Calculated properties

Zr₄NiCu intermetallic (I422, no. 97), (100) slab, 6.5 Å thick film / HISS / density of states within about 0.2 eV of the Fermi level 0.930 states/eV per atom
Mg2LaPd2 (I4/mmm), (100) surface, 10.3 Å film / r²SCAN+SOC (remark: doubtful) / density of states within about 0.2 eV of the Fermi level 0.441 states/eV per atom
calcium rhodium antimonide (Ca₂Rh₂Sb) (C2/c, no. 15), (010) slab, 11.3 Å thick film / DFT (r2SCAN) / density of states within about 0.2 eV of the Fermi level 0.383 states/eV per atom
HfTi3Si4 (Pmc21), (010) surface, 10.1 Å film / DFT (r2SCAN) / density of states within about 0.2 eV of the Fermi level 0.689 states/eV per atom
lanthanum palladium copper oxide (La₂PdCuO₆), (112̄0)-oriented film, slab thickness of about 8 Å / PBEsol+U / density of states within about 0.2 eV of the Fermi level 0.326 states/eV per atom / spin polarisation near the Fermi level 14.11 % / largest spin moment on one atom 0.359 μB
cobalt platinum silicide (Co₂PtSi₂) (P4/mbm, no. 127), (100) slab, 13.2 Å thick film / DFT (r2SCAN) (remark: doubtful: a missing or small moment may come from starting with too little spin, or none) / density of states within about 0.2 eV of the Fermi level 0.699 states/eV per atom
Ba₃Ag₂Sn₂ intermetallic (C2/m, no. 12), (010) slab, 7.4 Å thick film / DFT (r2SCAN) / density of states within about 0.2 eV of the Fermi level 0.643 states/eV per atom
Nb2Pt (I4/mcm), (101) surface, 8.0 Å film / r²SCAN+D3(BJ)-ATM+SOC / density of states within about 0.2 eV of the Fermi level 0.902 states/eV per atom
TiTa5W6 (Immm), (001) surface, 13.6 Å film / DFT (PBEsol) / density of states within about 0.2 eV of the Fermi level 0.946 states/eV per atom
Pt2PdNi4 (R3m) / r²SCAN+rVV10 / density of states within about 0.2 eV of the Fermi level 0.746 states/eV per atom / spin polarisation near the Fermi level -56.45 % / largest spin moment on one atom 1.085 μB
scandium platinum copper germanide (Sc₃Pt₃CuGe₂) (P6̄2m, no. 189), (101̄0) slab, 11.4 Å thick film / hybrid DFT (HSE06) / density of states within about 0.2 eV of the Fermi level 0.478 states/eV per atom
Rh₂NiAl₄ intermetallic (R3̄m, no. 166), (112̄0) slab, 10.3 Å thick film / DFT (PBEsol) / density of states within about 0.2 eV of the Fermi level 0.445 states/eV per atom